First-principles data

DFT-HSE06 gives a neutral Vac(Li) center in LiCaSb (space group Pnma, #62) (supercell size: 24 atoms, reference: pure elements) (remark: doubtful: it includes the strain energy of another functional's geometry) a ΔEf of 1.8 eV.

DFT-PBEsol predicts that a neutral Vac(Pt) center in ZrIrPt2 (space group P4/mmm, #123) (supercell size: 32 atoms, reference: pure elements) has a ΔEf of 2.7 eV.